Compound  Space group  System  Method  Remark  Result  experiment
AgMn4Se8  No. 216  -  r2SCAN meta-GGA  -  formation energy per atom -0.62 eV per atom  -
Cu2CdSnTe3S  Cm  temperature: 300, mass of: S, mass: 127.6  Boltzmann equation in r2SCAN+rVV10, with S's mass set to 127.6  -  coherence fraction κ_C/(κ_P + κ_C) at 300 K from r2SCAN BTE calculations with one element's mass modified 2.16 %; 4-phonon to total scattering rate ratio τ_4ph⁻¹/τ_tot⁻¹ for heat-carrying modes with one element's mass rescaled (phonon BTE, r2SCAN, 300 K) 16.1 %; Λ_50 at 300 K (phonon BTE, r2SCAN, mass of one element changed) 89.8 nm; κ_ph,a (300 K, r2SCAN BTE, modified mass for one atomic species) 4.43 W/(m·K); b-axis lattice thermal conductivity at 300 K (BTE, r2SCAN) with the atomic mass of one element changed 4.17 W/(m·K); κ_L along c at 300 K (r2SCAN BTE, mass of one atomic species changed) 3.77 W/(m·K)  -
Ca2InN  No. 63  -  r2SCAN meta-GGA  -  superconducting gap variation over the Fermi surface (r2SCAN) 118 %; clean-limit coherence length (r2SCAN) 116 nm; clean-limit London penetration depth (r2SCAN) 95 nm; λ⟨ω²⟩ (r2SCAN) 127 meV²; logarithmic moment ω_log of the Eliashberg spectral function at the r2SCAN level 6.0 meV  -
copper barium tin sulfide (BaCu2SnS4)  No. 152  -  r2SCAN, of the electrons alone, at long wavelengths  -  linear birefringence 0.066; index of refraction 2.798  -
Mn3FeSi4  R3  -  r2SCAN meta-GGA  -  bulk modulus B_0 191 GPa  -
TaN  P-62m  -  Ziman's formula (on r2SCAN's electron-phonon coupling, with PBEsol's spin-orbit correction)  -  phonon-limited temperature coefficient of resistivity α (300 K) 0.438 % per K  -
CuHgMn2O6  C2/m  -  harmonic phonons (r2SCAN+U, with PBEsol+U's Born charges)  -  softest zone-centre optic mode frequency (r²SCAN+U, negative when imaginary) 71 cm⁻¹; highest Γ-point phonon frequency without LO-TO splitting (r2SCAN+U) 634 cm⁻¹; lowest phonon frequency at cell-doubling wave vectors (r2SCAN+U, negative if imaginary) 32 cm⁻¹; frequency of the most unstable phonon mode from r²SCAN+U (negative, or 0 if all modes are stable) 0 cm⁻¹; phonon ω_max (r2SCAN+U) 673 cm⁻¹; average phonon frequency (r2SCAN+U) 379 cm⁻¹  -
NdYI3  No. 12  -  DD-r2SCANH  4f levels left out  calculated band gap E_g 1.05 eV  -
Tm3CoSi2  Pnma  -  r2SCAN meta-GGA  -  mean atomic volume 20.5 Å^3/atom  -
tetragonal tin monophosphide  -  -  r2SCAN meta-GGA  -  formation energy per atom -0.01 eV per atom  -
ZrTaSi  No. 139  -  r2SCAN meta-GGA  -  ρ 9.16 g/cm3; formation energy with respect to competing phases 17 meV per atom; cohesive energy of the solid 6.87 eV per atom; density of states at the Fermi energy 0.45 per eV per atom  -
TiV2N  No. 129  -  r2SCAN meta-GGA  -  mean atomic volume 11.8 Å^3/atom  -
Cu2BeSiTe4  No. 82  -  HSE06 hybrid DFT  -  calculated E_g^dir 1.71 eV  -
CaMnSi  No. 129  -  r2SCAN meta-GGA  -  ρ 3.29 g/cm3; formation energy with respect to competing phases -68 meV per atom; cohesive energy of the solid 3.85 eV per atom  -
cubic CABB  -  -  G₀W₀@r2SCAN  -  G0W0 onset of fast impact ionisation for electrons 8.4 eV; calculated G0W0 quasiparticle gap used in the ionisation rate calculation 2.63 eV; G0W0 onset energy for rapid impact ionization by hot holes 10.6 eV; electron lifetime τ(E_c + 15 eV) from G_0W_0 1.31 fs  band gap 2.3 eV (indirect)
geikielite (MgTiO3)  R-3  -  r2SCAN meta-GGA  -  κ_L along the highest-κ direction at 300 K (r2SCAN, BTE) 12.29 W/(m·K); r2SCAN gain in phonon thermal conductivity at 300 K with all elements monoisotopic 1.13 %  -
BeCdGe2As4  I-4  start: r²SCAN  G₀W₀@r2SCAN  -  minimum direct G0W0 band gap (r2SCAN starting point) 1.18 eV; minimum direct gap minus fundamental gap from G0W0 on top of r2SCAN 0.03 eV  -
trigonal potassium fluorogermanate  -  -  HSE06 hybrid DFT  -  calculated band gap E_g 8.74 eV  -
Nb2Se3  No. 11  -  G₀W₀@r2SCAN  -  hot-electron lifetime at 2 eV (G0W0) 4.4 fs; electron IMFP at 2 eV (G0W0) 1.0 nm; electron IMFP at 5 eV (G0W0) 0.5 nm; G0W0 quasiparticle lifetime of holes 2 eV below the Fermi level 6.1 fs; G0W0 hole inelastic mean free path at 2 eV 1.9 nm  -
Sc5SnTe5  No. 12  (20-1) surface  r2SCAN+rVV10  -  specific surface energy 0.63 J m⁻²  -
Ba2MnV2O8(OH)  No. 11  -  HSE06 hybrid DFT  -  phonon mean-free-path at a normalised accumulated thermal conductivity of 0.5 at 300 K (Peierls–Boltzmann equation, HSE06) 4.8 nm; four-phonon scattering fraction for heat-carrying phonons at 300 K (BTE, HSE06) 19.3 %; fraction of bulk lattice thermal conductivity retained at a grain size of 50 nm at 300 K (HSE06) 86.4 %  -
Fe8Si  No. 139  -  r2SCAN meta-GGA  -  magnetization M 2.29 μB per atom  -
Pd2AgAu  No. 160  -  G₀W₀@r2SCAN  -  hot-electron lifetime at 2 eV (G0W0) 9.2 fs; electron IMFP at 2 eV (G0W0) 11.9 nm; electron IMFP at 5 eV (G0W0) 2.8 nm; G0W0 quasiparticle lifetime of holes 2 eV below the Fermi level 1.8 fs; G0W0 hole inelastic mean free path at 2 eV 0.4 nm  -
W4Mo5  I4/mmm  -  r2SCAN meta-GGA  -  G 142 GPa; elastic modulus (E) 368 GPa  -